Simulation summary

Formula, Space group, Case, Method, Remark, Highest Γ-point phonon frequency [cm⁻¹]
tetragonal TaIrRhZn, "I-4m2, #119", +0.75% uniaxial strain along [001], HSE06, without LO-TO splitting, 209
rhombohedral LaPdNiZn, "R3m, #160", -, HSE06, without LO-TO splitting, 210
CsCl-type AuMg, -, -, AM05+SOC, without LO-TO splitting, 211
alpha′-Ag3In, -, "+1% uniaxial strain along [111], other dimensions held", WC, without LO-TO splitting, 163
L12 Pt3Al, -, -2.25% uniaxial strain along [111], LDA, without LO-TO splitting, 244
In2SnPb, I-4m2, -2% uniaxial strain along [010], PET-OMAD-S (machine-learned potential), doubtful: it relaxed to a cell whose proportions differ from the given one's by over 8%; without LO-TO splitting, 91
orthorhombic copper germanium selenide, -, +0.5% biaxial strain in the (010) plane, PET-OMat-S (machine-learned potential), without LO-TO splitting, 251
rhombohedral Pd3IrGeSi3, "R3, #146", -, r2SCAN, without LO-TO splitting, 277